Calculated properties

formation of [Zr(C4H5NO4)(OH)2(H2O)2] from [Zr(OH)4(H2O)2] and C4H7NO4 in aqueous solution with release of 2 H2O, ligand, in any protonation state: L-aspartate / r2SCAN-D4/SMD//B3LYP-D4 with no outer waters (remark: not checked against measurements, and ωB97M-V/SMD's mean absolute error on binding constants is 9.3 log units) / log10 of the equilibrium constant at 25 °C 6.8
AuAl2 (Fm-3m), Ca diffusion by exchange with a vacancy, on Al's site, paired with a vacancy of Al / optB86b-vdW on r2SCAN geometries (remark: not checked against measurements; may not be converged with the cell's size) / solute-vacancy binding energy (positive if they attract) 0.69 eV
reaction Rh(CH2CHCHCH2)(Cp)* → Rh(Cp)* + CH2CHCHCH2* on Rh(211) precovered with 1.7 (Cp) per nm², 1.78 nm² cell / RPBE//rev-vdW-DF2 (remark: the layer rearranges into a higher form than its reference, and a lower one may exist; the search may have missed a lower arrangement of the layer) / energy of the transition state relative to the gas-phase reactant 0.92 eV / energy of the transition state less that on the clean surface, both relative to the gas 2.11 eV
the reaction Pt(CH3)2(cod)(g) + 10 H2O(g) → Pt(s) + 10 CO(g) + 19 H2(g), cod: 1,5-cyclooctadiene / ωB97M(2) with measured sublimation enthalpies (remark: the same calculation in ωB97M-V missed its lab check) / reaction enthalpy at 298 K 12.51 eV
the reaction H2* + Cl* → HCl* + H* on Ir(111) precovered with 7.8 Cl per nm², 1.03 nm² cell / RPBE//rev-vdW-DF2 (remark: the layer rearranges into a higher form than its reference, and a lower one may exist; the search may have missed a lower arrangement of the layer) / activation barrier from the separately adsorbed reactants 0.39 eV / reverse activation barrier from the separately adsorbed products 1.08 eV
Ru(dmbd)(CO)3* → Ru(CO)3* + dmbd* step on a ruthenium(0001) surface precovered with 7.5 CO per nm², 1.59 nm² cell, dmbd: 2,3-dimethylbutadiene / harmonic transition-state theory on RPBE//rev-vdW-DF2 (remark: DFT didn't follow the whole path; an earlier saddle may be higher; may be too fast, as any rise to the separated fragments isn't counted) / log10 of the reaction probability per collision from the gas (300 °C, if the layer doesn't block it) -47.7
SiH2Cl2* dissociation to SiHCl2* + H* on the (110) face of Si-terminated Mo3Si carrying 3.0 CO per nm², 1.35 nm² cell / rev-vdW-DF2 (remark: not checked against measurements; an adsorbed state may be short-lived; it may split as it lands) / reaction energy (each species adsorbed separately) 0.13 eV
protolytic ligand substitution of ZrF4(g) with (CH3)2NNH2(g) that produces Zr(CH3N(CH3)NH)F3(g) and releases HF(g) / CCSD(T)//ωB97X-D3(BJ) (remark: the same calculation in ωB97M-V missed its lab check on transition metals' reaction enthalpies) / reaction enthalpy at 298 K 37.6 kJ/mol
I/CoSi2(111) (Si-Co-Si trilayer termination) at 8.2 I nm⁻², from the clean surface, 1.10 nm² cell / r2SCAN+rVV10 (remark: from a provisional projection) / mean I-Co ICOHP (added I bonded to 1 Co and 1 Si) -0.98 eV / mean I-Co bond order ICOBI (added I bonded to 1 Co and 1 Si) 0.21 / mean I-Si ICOHP (added I bonded to 1 Co and 1 Si) -3.83 eV / mean I-Si bond order ICOBI (added I bonded to 1 Co and 1 Si) 0.62
LaCu2Si2 (I4/mmm) / LAK (remark: not checked against measurements) / product ρλ of resistivity and mean free path (constant mean free path, along a) 16.5 ×10⁻¹⁶ Ω m² / product ρλ of resistivity and mean free path (constant mean free path, along c) 13.9 ×10⁻¹⁶ Ω m² / product ρλ of resistivity and mean free path (constant mean free path, averaged over directions) 15.5 ×10⁻¹⁶ Ω m²
β-Ga2O3 (C2/m), Ca on Ga's site next to Zn on Ga's site, charge -1, spin 1/2, on the Ga site with 4 O at a mean 1.84 Å and the Ga site with 6 O at a mean 2.00 Å, about C1 symmetry, nucleus: Ga with 4 O at 1.81 to 1.86 Å, 1.86 Å from the atom with the most spin / r2SCAN on HSE06 geometries / quadrupole coupling eQVzz/h of ⁶⁹Ga 26.5 MHz / net spin on the atom (in its Voronoi cell) -0.006 electrons
monoclinic HfO2, N–Ta complex (N_O–Ta_Hf), on the O site with 3 Hf neighbours at a mean 2.08 Å, net spin 0 μB at charge +2 and 1 μB at charge +1 / HISS (remark: one charge is never the lowest (negative U)) / mass-weighted displacement ΔQ between the charge states (+2/+1) 6.30 amu^½ Å / largest displacement of an atom between the charge states (+2/+1) 0.98 Å
gaseous IrOCl2, name: dichlorooxoiridium / binary-encounter-Bethe (BEB) theory on G0W0 levels//ωB97X-D3(BJ) (remark: not checked against measurements) / peak total electron-impact ionization cross section 13.7 Å² / electron energy at the peak of the ionization cross section 76 eV
Ni2Si (Pnma), Be on Si's site, rich limits set by the pure elements or spontaneous vacancies, ignoring other compounds / DFT-r2SCAN (remark: not checked against measurements) / solution energy (Ni-rich, Be from bulk Be) -1.18 eV / solution energy (Si-rich, Be from bulk Be) 0.40 eV
amorphous gallium zinc oxide with an atomic Ga:Zn ratio of 5:1, O atom (neighbours Ga at 1.81 Å (which has 4 O), Zn at 1.90 Å (4 O), Zn at 1.97 Å (5 O); 2.46 Å from the defect) at an O vacancy with two H 3.8 and 4.0 Å away (charge +1; as unbonded H and H on metal; the missing O was bonded to 3 Ga; the metals nearest to the vacant site are Ga at 1.7 Å, Ga at 2.1 Å, Ga at 2.5 Å, Ga at 3.0 Å and Ga at 3.4 Å) / LAK on r2SCAN geometries (remark: a learned potential made the glass; this form is never the stable one in HSE06) / isotropic ¹⁷O hyperfine coupling -24.0 MHz / principal ¹⁷O hyperfine value (smallest in size) -13.0 MHz / principal ¹⁷O hyperfine value (middle in size) -13.4 MHz / principal ¹⁷O hyperfine value (largest in size) -45.5 MHz
monoclinic ZrO2, Si–vacancy complex (Si_Zr–V_O), charge -1, spin 1/2, on the O site with 3 Zr at a mean 2.09 Å, about C1 symmetry, nucleus: O with 1 Si at 1.72 Å and 2 Zr at 2.11 to 2.15 Å, 1.72 Å from the atom with the most spin / DFT-HSE06 / net p spin on the atom (in its PAW sphere) 0.003 electrons
polar orthorhombic (Pca21) HfO2 with K on 6.25% of the cation sites and compensating vacancies on 4.69% of the O sites, stress-free, one quasi-random Hf30K2O61 cell, single domain, axis 1 the long one and 3 along the polarization as counted from fluorite / r2SCAN+rVV10 (remark: not checked against measurements; the polar phase is strongly distorted) / piezoelectric constant e33 -1.04 C/m² / piezoelectric constant e31 -0.79 C/m² / piezoelectric constant e32 -1.17 C/m² / piezoelectric constant e15 -0.03 C/m² / piezoelectric constant e24 0.47 C/m²
amorphous indium gallium oxide with an atomic In:Ga ratio of 2:1, O atom (bonded to 3 In and 1 Ga; 3.98 Å from the defect) at interstitial H (charge -1; as a hydroxyl; nearest metals Ga at 2.4 Å, In at 2.5 Å, In at 2.7 Å, In at 2.9 Å and In at 3.0 Å) / DFT-r2SCAN (remark: not checked against measurements; a learned potential made the glass; the structure isn't a minimum in HSE06; it may ionize in a larger cell; metals trap two of the electrons, and in HSE06 such forms are almost never as stable as charge +1; without the cell's charged background, about 0.2 eV higher per unit of positive charge; with the core hole its sign may differ) / initial-state O 1s binding-energy shift (relative to its element's mean in the defect-free film) 0.25 eV / initial-state O 1s binding-energy shift (relative to the same atom without the defect) -0.10 eV
a single Al adatom at a B step (with a triangular microfacet), with Mn in every second site of its edge, of Al(111) / r2SCAN+rVV10 (remark: this method missed its lab check on metal adatoms; the added element's arrangement is assumed) / adsorption energy at the step's foot, from the free atom (negative if bound) -3.535 eV
an S vacancy with added 2 F near the interface of amorphous HfO2 on monolayer MoS2, 1.5 Å into the monolayer MoS2 from interface 1 / HSE06+D3(BJ) (remark: one site in one model) / net spin moment (charge state -3) 1 μB / largest Hirshfeld spin of one atom, on Mo (charge state -3) 0.62 μB
W(110)/a-HfO2/W(110) stack with 6.2 extra O atoms per nm², W atom (bonded to 1 H at 1.89 Å, 1 O at 2.33 Å and 6 W at 2.67 to 3.22 Å; bonded to the added H; in the electrode's outer plane) at H on O's site (1.3 Å outside the electrode's outer plane) in a stack / LAK ΔSCF on r2SCAN geometries (remark: atoms' shifts narrowly missed their lab check; one small model of the interface; the stack has a lower, rebuilt form) / core-level W 4f binding-energy shift (relative to the same atom without the defect) -0.25 eV
a single Ag adatom on monolayer WS2 under 3% of biaxial tension / DFT-PBEsol (remark: the same calculation in r2SCAN+rVV10 missed its lab check on barriers) / hopping diffusion barrier in the easiest direction 0.072 eV
amorphous In-Ga-Zn-O (In:Ga:Zn = 1:1:4), O atom (bonded to 2 In, 1 Ga and 1 Zn; 3.40 Å from the defect) at interstitial H (charge +1; as a hydroxyl; nearest metals Zn at 2.4 Å, In at 2.5 Å, Zn at 2.5 Å, In at 2.6 Å and Zn at 2.7 Å) / HSE06 on r2SCAN geometries (remark: such values missed their lab check; a learned potential made the glass; includes a lasting rearrangement of the glass; the sign means little, as η is near 1) / quadrupole coupling C_Q of ¹⁷O -1.39 MHz
SiH2I2* dissociation into SiH2I* and I* on Si-terminated NbSi2(10-12) with 16.9 preadsorbed Nb atoms per nm², 1.53 nm² cell / rev-vdW-DF2 (remark: this method missed its lab check on clean surfaces' barriers; the surface itself rearranges; the layer rearranges into a lower form than its reference; an adsorbed state may be short-lived; the layer has a lower arrangement that the search missed; the layer is metastable; no saddle, as the path falls straight to the products; a reactant or product has no intact minimum; further bonds break past the saddle) / energy of the proposed path's top above the separately adsorbed products 3.51 eV